{"formula": "Sr5Si2I2", "sg": "No. 64", "xc": "r²SCAN+rVV10", "average volume per atom [A^3/atom]": 36.2}
{"formula": "HgRuCl6", "sg": "No. 12", "xc": "HSE06", "theoretical bandgap energy [eV]": 2.06}